DFT results

Task: estimate the r²SCAN+rVV10 result for the band of the rock of CH3 bonded to O (2 modes per cell) at the reacting site after the step O-H* + Hf(MeCp)2Me(OMe) → O-Hf(MeCp)Me(OMe)* + MeCpH on α-cristobalite SiO₂(101) surface with 4.9 single silanol groups per nm² (simulation cell of 1.6 nm²) (remark: such values missed their lab check in r2SCAN+rVV10; the product may have lower forms).
Answer: position of the band's lowest-lying mode in the harmonic approximation 1172 1/cm and harmonic vibrational frequency of the band's highest mode 1184 1/cm

Task: estimate the r²SCAN+rVV10 result for the band of the Hf-O stretch of OH bonded to Hf (mixed with the bend of OH bonded to Hf; 2 modes per cell) at the reacting site before the step O-H* + MoO2Cl2 → O-MoO2Cl* + HCl on a-HfO₂ with 6.7 surface OH sites per nm² (simulation cell of 1.2 nm²) (remark: such values missed their lab check in r2SCAN+rVV10; one small patch, and a learned potential made the glass).
Answer: position of the band's lowest-lying mode in the harmonic approximation 543 1/cm and harmonic vibrational frequency of the band's highest mode 575 1/cm

Task: estimate the r²SCAN+rVV10 result for the band of the bend of SiH bonded to three Si (4 modes per cell) beside the reacting site before the step AsH3(g) → AsH2* + H* (at two bonded surface atoms (bare Ge and bare Ge)) on otherwise H-passivated (110) surface of Si (simulation cell of 1.3 nm²).
Answer: position of the band's lowest-lying mode in the harmonic approximation 618 1/cm and harmonic vibrational frequency of the band's highest mode 635 1/cm

Task: estimate the r²SCAN+rVV10 result for the band of the antisymmetric deformation of CH3 bonded to Si (mixed with the antisymmetric deformation of CH3 bonded to N; umbrella of CH3 bonded to N; 7 modes per cell) at the reacting site after the step SiMe3(NMe2) → SiMe3* + NMe2* on half a monolayer of O in threefold-hollow sites on Mo(110), 2×1 (simulation cell of 1.1 nm²) (remark: such values missed their lab check in r2SCAN+rVV10; the product may have lower forms).
Answer: position of the band's lowest-lying mode in the harmonic approximation 1419 1/cm and harmonic vibrational frequency of the band's highest mode 1448 1/cm